the yttrium tin antimonide Y2Sn3Sb (I4_1/amd, tetragonal) was studied in r²SCAN+rVV10, where its energy of formation equals -0.76 eV/atom. barium triselenide (P-42_1m, tetragonal) was studied in r²SCAN+rVV10, where its energy of formation equals -1.27 eV/atom. Within r2SCAN, WC-type NbN (P-6m2) is found to have an energy of formation of -1.33 eV/atom. In experiments on NbN (hexagonal), the formation enthalpy is -56.8 kcal/mol. Zn2TiO4 (P4322) was studied in r²SCAN+rVV10, where its energy of formation equals -2.40 eV/atom. In experiments on it, the formation enthalpy is -1649.8 kJ/mol (tetragonal, 298 K). Ti4ON3 (Pm-3m, cubic) was studied in r2SCAN, where its energy of formation equals -2.10 eV/atom. Within r2SCAN, layered perovskite Rb2MgF4 is found to have an energy of formation of -3.37 eV/atom. the lead dysprosium sulfide Pb3Dy14S24 (C2, monoclinic) was studied in HSE06, where its energy of formation equals -2.00 eV/atom. Bi3TeSe2 (P-3m1) was studied in HSE06+D3, where its energy of formation equals -0.31 eV/atom. Ag2Au3Zn3 (P4mm) was studied in r2SCAN, where its energy of formation equals -0.15 eV/atom. Within r2SCAN, Hf8C4N3 (C2/m) is found to have an energy of formation of -1.44 eV/atom. Within r2SCAN, scandium(III) molybdate (Pbcn, orthorhombic) is found to have an energy of formation of -2.67 eV/atom. SrZnB2O5 (C2, monoclinic) was studied in r2SCAN, where its energy of formation equals -2.61 eV/atom. Within r2SCAN, Ba2GaGe (Amm2) is found to have an energy of formation of -0.61 eV/atom. the strontium gallium antimonide SrGa2Sb2 (P2/m, monoclinic) was studied in r2SCAN, where its energy of formation equals -0.60 eV/atom. Within r2SCAN, infinite-layer CaCuO2 is found to have an energy of formation of -2.00 eV/atom. the lead tantalum fluoride PbTaF7 (P2_1/m, monoclinic) was studied in PBE0, where its energy of formation equals -3.12 eV/atom.